Within r²SCAN+rVV10, RbI(110)/Y2O3(110) is found to have a separation work of 0.471 J/m², a shortest interatomic distance across the interface of 2.67 angstrom and an interface dipole potential step ΔV of 0.237 eV.
Within r²SCAN+rVV10, In(001)/LiPb(10-11) is found to have a separation work of 0.917 J/m², a shortest interatomic distance across the interface of 3.07 angstrom and a contact potential difference (CPD) of -0.0674 eV.
P63/mmc Zr2InN(0001) on P63/mmc Zr(0001) was studied in r²SCAN+rVV10, where its separation work equals 4.02 J/m², its shortest interatomic distance across the interface equals 3.25 angstrom and its contact potential difference (CPD) equals 0.145 eV.
AlSb(110)/LiBr(110), coincidence cell 2 was studied in r²SCAN+rVV10, where its separation work equals 0.328 J/m², its shortest interatomic distance across the interface equals 2.49 angstrom and its interface dipole potential step ΔV equals 1.09 eV.
TaNi3(100)/LaZn5(11-21) was studied in r²SCAN+rVV10, where its separation work equals 3.56 J/m², its shortest interatomic distance across the interface equals 2.44 angstrom and its contact potential difference (CPD) equals 1.23 eV.
Within r²SCAN+rVV10, ZrSiO4(100)/Ca2GeO4(101) is found to have a separation work of 1.71 J/m², a shortest interatomic distance across the interface of 2.02 angstrom and an interface dipole potential step ΔV of 3.18 eV.
MgTiO3(01-12)/SnSb2Te4(0001), coincidence cell 2 was studied in r²SCAN+rVV10, where its separation work equals 0.372 J/m², its shortest interatomic distance across the interface equals 3.06 angstrom and its interface dipole potential step ΔV equals 0.0936 eV.
InSb(110)/Y2Ge2O7(101), coincidence cell 2 was studied in r²SCAN+rVV10, where its separation work equals 0.738 J/m², its shortest interatomic distance across the interface equals 2.16 angstrom and its interface dipole potential step ΔV equals 0.481 eV.
Pt(110)/W2C(111), coincidence cell 4 was studied in r²SCAN+rVV10, where its separation work equals 5.71 J/m², its shortest interatomic distance across the interface equals 2.10 angstrom and its contact potential difference (CPD) equals 0.991 eV.
Within r²SCAN+rVV10, TiC(100)/bcc W(100), coincidence cell 2 is found to have a separation work of 6.20 J/m², a shortest interatomic distance across the interface of 2.03 angstrom and a contact potential difference (CPD) of 0.393 eV.
PtF4(010)/RbF(100) was studied in r²SCAN+rVV10, where its separation work equals 0.388 J/m², its shortest interatomic distance across the interface equals 2.83 angstrom and its interface dipole potential step ΔV equals 3.01 eV.
Fm-3m NaI(110) on I-42d CuInS2(110) was studied in r²SCAN+rVV10, where its separation work equals 0.399 J/m², its shortest interatomic distance across the interface equals 2.71 angstrom and its interface dipole potential step ΔV equals -0.998 eV.